Computed values

## substitutional N on the O site in amorphous In-Ga-O (In:Ga = 1:1), at an O site originally bonded to In at 2.05 Å, In at 2.06 Å, In at 2.09 Å
HSE06 (relaxed in HSE06) results
remark: a learned potential made the glass; not checked against measurements, and a related check on crystals missed; one site in one model
effective electron–electron correlation energy U: -0.13 eV

## interstitial O near the interface of amorphous Al2O3 on amorphous InGa3Zn2O8, 1.6 Å into the amorphous InGa3Zn2O8 from interface 2, bonded to 1 O at charge +2, bonded to 2 Ga + 1 Zn at charge -2
r2SCAN results
remark: one site in one model; includes a wider rearrangement of the stack; not converged with the cell's size; the same calculation in HSE06 missed its lab check
effective U for charge state +1: 0.34 eV

## interstitial H near the interface of SiO2 on Si0.75Ge0.25(110) strained to Si, 0.1 Å into the Si0.75Ge0.25 from interface 2, bonded to 1 O at charge +1, bonded to 1 Si at charge -1
TASK results
remark: one site in one model; its depth differs with its charge; the same calculation in HSE06 missed its lab check
effective U for charge state 0: -0.20 eV

## a C vacancy near the interface of SiO2 on 4H-SiC(11-20), 0.8 Å into the 4H-SiC from interface 2, at a site bonded to 1 O + 3 Si
r2SCAN results
remark: one site in one model; not converged with the cell's size; a charge may be bound only by the small cell; an unsure charge correction; the same calculation in HSE06 missed its lab check
effective U for charge state -3: 2.49 eV